Simulation summary

At the RPA@r2SCAN level, Ta3WB4 (Cm) (Imm2 order) shows an energy difference ΔE with respect to the Cm ordered configuration of -0.645 meV per atom.

According to DFT (r2SCAN), CoPt2Ni9 (P-3m1) (-0.5% biaxial strain in the (0001) plane) has a net spin moment of 0.81 μ_B/atom.

According to SevenNet-l3i5 (machine-learned potential), La2Y4Li5Cd (I4/mmm) has a lowest optical-branch frequency at the BZ center (negative for an imaginary mode) of 42.89 cm-1.

At the B3LYP+SOC level, Sb2Se2Te (R-3m) (-2% strain applied along the [0001] axis) shows a calculated smallest valence-to-conduction band gap at the same k-point of 0.855 eV.

At the DFT (PBEsol) level, Fe7Ni3 (C2/m) (-1% strain applied along the [001] axis) shows a longest center-to-vertex distance in the Ni coordination polyhedron of 2.509 Å and a ⟨ε⊥⟩ of 0.220 %.

At the PET-OMat-S (machine-learned potential) level, RbCd2Zn2As3 (P-4m2) shows a ΔHf of -0.23 eV per atom.

At the DFT (PBEsol) level, Sb2Al3PAs4 (Imm2) shows a ΔHf of -0.01 eV per atom.

At the DFT (PBEsol) level, MgCd3Zn2Se6 (P3m1) shows a lowest optical-branch frequency at the BZ center (negative for an imaginary mode) of 22.79 cm-1.

According to SCAN+rVV10, NbRe2S3Se3 (P3m1) has a near-Fermi-level density of states (DOS, window half-width ≈ 0.2 eV) of 0.781 states/eV per atom.

According to GFN1-xTB (tight binding), ordered Ge0.125Si0.875 (Cm) (remark: doubtful) has a me* of 0.33 m_e.

According to hybrid DFT (HSE06), Ti2Mo2Ru (I4/mmm) has a calculated energy band gap of 0.00 eV.

At the r2SCANh level, Mg3Si2GeP6 (C2) shows a calculated energy band gap of 1.36 eV.